ordered Sn₀.₅Si₀.₅O₂ (I4₁/a)
functional: WC
calculated electronic band gap: 2.08 eV

CdMo₃ (Pm-3n)
functional: HSE06
calculated electronic band gap: 0.00 eV

MnO₂Se₂Sr₂Zn (P3m1)
functional: rSCAN
calculated electronic band gap: 1.27 eV

Cd₂Ni₃Pd₃ (P-3m1), (2,2) superlattice
functional: PBEsol+DMFT
calculated electronic band gap: 0.00 eV

ordered PbMgSnTe₁.₅Se₁.₅ (Pm), (1,1) superlattice
functional: rMS-RPBEl
calculated electronic band gap: 0.20 eV

AsGaSiTe, two-dimensional crystal, bilayer, parallel stacking, Te over Si
functional: BEEF-vdW
calculated electronic band gap: 0.88 eV

MnNiSeS (Pmm2), 1 + 1 superlattice
functional: r2SCAN+rVV10
calculated electronic band gap: 0.00 eV

InNbO₄ (Cmcm)
functional: HSE06
calculated electronic band gap: 4.91 eV

BaCoFeP₂ (I-4m2)
functional: HSE06
calculated electronic band gap: 0.00 eV

ScNbN2 (R3m)
functional: PBEsol
calculated electronic band gap: 0.00 eV

InN (F-43m)
functional: r2SCAN
calculated electronic band gap: 0.00 eV
measured: band gap = 0.61 eV (zincblende, direct)

LiPdCu6 (P4/mmm), 1 + 1 superlattice
functional: HSE03+SOC
calculated electronic band gap: 0.00 eV

Pb₃SSeSnTe₂ (Cm), (1,1) superlattice
functional: PBEsol
calculated electronic band gap: 0.28 eV

Fe4CoIr7 (Cmmm)
functional: PBEsol+DMFT
remark: not the ground state
calculated electronic band gap: 0.00 eV

ordered ZnSe₀.₂₅Te₀.₇₅ (R3m)
functional: CAM-B3LYP
calculated electronic band gap: 4.14 eV

Cu₂MoTi₃ (P4/mmm)
functional: HSE06
calculated electronic band gap: 0.00 eV

Al₂Cl₂SSe (Pm)
functional: HSE06+D3
calculated electronic band gap: 4.74 eV

NiAs-type BaO
functional: WC
calculated electronic band gap: 2.32 eV
measured: BaO (rocksalt, Fm-3m): band gap = 4.0 eV

ordered ZnSn₀.₅Ge₀.₅As₂ (I-4), (1,1) superlattice
functional: HSE06
remark: doubtful: a label or description may not fit the structure that was computed
calculated electronic band gap: 0.87 eV

ordered CdSe₀.₂₅Te₀.₇₅ (R3m)
functional: CAM-B3LYP
calculated electronic band gap: 3.61 eV

D019 AlTi₃
functional: HSE06
calculated electronic band gap: 0.00 eV
measured: band gap = 0 eV (metallic, no gap)

NaNbO₃ (Pm-3m)
functional: PBEsol
calculated electronic band gap: 1.64 eV
measured: band gap = 3.29 eV (cubic perovskite)

MgCdTe2 (P-3m1), 1 + 1 superlattice
functional: HSE06
calculated electronic band gap: 0.61 eV

ordered Mg₀.₇₅Zn₀.₂₅Se (P-43m)
functional: HSE06
calculated electronic band gap: 3.20 eV

ordered Mo₀.₇₅W₀.₂₅Te₀.₅S₀.₅Se (Pm), (4,4) superlattice
functional: HSE06+D3
remark: doubtful: two programs disagree under rev-vdW-DF2
calculated electronic band gap: 0.88 eV

Fe₃Ge (Pm-3n)
functional: PBEsol
calculated electronic band gap: 0.00 eV

CsRbHfF4Br2 (Cm), 1 + 1 superlattice
functional: M06-SX
calculated electronic band gap: 6.40 eV

AuCdTi₂ (Pmm2), (3,3) superlattice
functional: PBEsol
calculated electronic band gap: 0.00 eV

AgLaO₃ (Ama2)
functional: TASK
calculated electronic band gap: 1.64 eV

Ba2Mg4Au2ZnCd (P4mm), 2 + 2 superlattice
functional: HSE06
calculated electronic band gap: 0.00 eV

ordered Mg₀.₇₅Zn₀.₂₅Se₀.₅S₀.₅ (Cmm2), (1,1) superlattice
functional: HSE06
calculated electronic band gap: 3.45 eV

BiHfTe, two-dimensional crystal, bilayer, parallel stacking, Te over Te
functional: HSE06+D3(BJ)
calculated electronic band gap: 0.00 eV